r²SCAN run on TaTi4Bi7O21 in No. 5 finished: heat of formation = -2.3 eV per atom
r²SCAN run on Pd2DySi in No. 62 finished: reflectivity (450 nm) = 46 %, reflectivity (550 nm) = 53 %, reflectivity (633 nm) = 54 %, reflectivity (650 nm) = 53 %